## N-doped 4H-SiC (P6₃mc, 1.0×10²¹ cm⁻³, 2.08% of C sites substituted), periodic array of neutral dopants, site beside 4 Si (quasi-cubic), at the undoped r2SCAN lattice, site symmetry 3m
r2SCAN results
remark: not checked against measurements; another form is close in energy, and other methods may prefer it
c-axis strain εc for an unconstrained cell: -0.035 %
stress-free strain perpendicular to c: -0.086 %
relative change in lattice parameter per unit dopant concentration: -0.68 Å^3
calculated strain-only band gap change ΔEg on doping: -0.003 eV